Calculated properties

DFT-r2SCAN gives a Ga atom (bonded to 4 O; 2.86 Å from the defect) at an O vacancy (charge 0; the missing O was bonded to 1 Ga and 2 Zn; nearest metals Ga at 1.4 Å, Zn at 1.8 Å, Zn at 1.9 Å, Ga at 2.9 Å and Ga at 3.0 Å) in amorphous InGaZnO4 quenched at 3 K/ps (remark: not checked against measurements; a learned potential made the glass; with the core hole its sign may differ) an initial-state Ga 1s binding-energy shift (relative to its element's mean in the defect-free film) of 0.04 eV and an initial-state Ga 1s binding-energy shift (relative to the same atom without the defect) of 0.00 eV.